GGA-PBE predicts that the (110) face of cupric telluride (Fm-3m) (7.6 Å film) has a DOS near EF (about ±0.2 eV) of 0.629 states/eV per atom.
r2SCAN meta-GGA gives the (0001) face of trisilver arsenide (P6₃/mmc) (7.2 Å film) a DOS near EF (about ±0.2 eV) of 0.322 states/eV per atom.